Computed values

[MS-B86bl] SrCuAs (space group P-6m2): density of states within about 0.4 eV of the Fermi level = 0.230 states/eV per atom
[PBEsol] tetragonal Ag4 Br1 Cl3 (space group I-42m), selenium-on-chlorine substitution (site 2 of 2), 1 of 12 replaced (remark: doubtful): net spin moment of the cell = 0.333 μB, largest spin moment on one atom = 0.083 μB
[PBEsol] triclinic Cs1 H1 Se1 (space group P-1), neutral cesium vacancy, 36-atom simulation cell, with respect to the elemental phases: formation energy = 3.45 eV
[r²SCAN] tetragonal intermetallic Ba4Mg3Ag (space group P4/mmm): lattice constant a = 4.239 Å, lattice constant c = 17.73 Å